First-principles data

Crystal & Symmetry & Theory & Enthalpy of formation [eV/atom] \\
\hline
NaYb$_{2}$F$_{7}$ & Cmm2 & r2SCAN & -3.9 \\
RhBiP & P2$_{1}$/c & r2SCAN & -0.5 \\
SrCa5Ag6 & P2/m & r2SCAN & -0.3 \\
La$_{2}$Sn & Pnma & r2SCAN & -0.7 \\
Sc$_{2}$MgB$_{6}$ & P6/mmm & r2SCAN & -0.7 \\
MgIn$_{4}$S$_{7}$ & P$\bar{3}$m1 & r2SCAN+rVV10 & -0.9 \\
C$_{14}$H$_{13}$N$_{5}$O$_{5}$S & P$\bar{1}$ & r2SCAN+rVV10 & -0.3 \\
Mg$_{2}$PdZn$_{3}$ & R$\bar{3}$m & r2SCAN & -0.4 \\
Fe$_{4}$CuZn$_{5}$ & P4/mmm & r2SCAN & 0.0 \\
Nb3NiRu2 & Cmmm & r2SCAN & -0.2 \\
NaCoF4 & P21/c & r2SCAN+U & -2.5 \\
Ba$_{3}$SrSi$_{2}$ & Pmc2$_{1}$ & r2SCAN & -0.4 \\